Calculated properties

- CdZn4S4Te (space group R3m), +1% biaxial strain in the (0001) plane: PBE (0001) out-of-plane strain -0.610 %
- NbWSe4 (space group P-3m1), -0.8% biaxial strain in the (0001) plane: r2SCAN+D3(BJ) (0001) out-of-plane strain 0.270 %
- FePtNi (space group P3m1), +1% biaxial strain in the (0001) plane: PBEsol (0001) out-of-plane strain -0.667 %
- Na2BaMgP2O8 (space group P-3), -2.25% biaxial strain in the (0001) plane: PBE (0001) out-of-plane strain 1.738 %
- 4H-zinc(II) sulfide (space group P6_3mc), +1.6% biaxial strain in the (0001) plane: PBE (0001) out-of-plane strain -0.919 %
- In2BAs3 (space group P3m1), +1% biaxial strain in the (0001) plane: PBE (0001) out-of-plane strain -0.487 %
- WMoS2Se2 (space group P3m1), -3% biaxial strain in the (0001) plane: PBE+D3(BJ) (0001) out-of-plane strain 1.114 %
- Mg2ZnO3 (space group P3m1), -1.6% biaxial strain in the (0001) plane: LDA (0001) out-of-plane strain 1.921 %
- BaPt5 (space group P6/mmm), -0.5% biaxial strain in the (0001) plane: r2SCAN (0001) out-of-plane strain 0.408 %
- 3R-molybdenum(IV) selenide, -0.5% biaxial strain in the (0001) plane: rev-vdW-DF2 (0001) out-of-plane strain 0.335 %
- epsilon-indium(II) selenide, +1% biaxial strain in the (0001) plane: PBE+D3(BJ) (0001) out-of-plane strain -0.768 %
- 3R beta-diindium triselenide, +1.5% biaxial strain in the (0001) plane: PBE+D3(BJ) (0001) out-of-plane strain -1.611 %
- CsAg3O2 (space group P-3m1), +0.8% biaxial strain in the (0001) plane: PBE (0001) out-of-plane strain -0.754 %
- PbSnO2 (space group R3m), +1.5% biaxial strain in the (0001) plane: PBE (0001) out-of-plane strain -1.689 %
- Cd2SnGeO6 (space group R3), -1% biaxial strain in the (0001) plane: PBE (0001) out-of-plane strain 0.999 %
- TiMoN2 (space group P6_3/mmc), -2% biaxial strain in the (0001) plane: LDA (0001) out-of-plane strain 0.935 %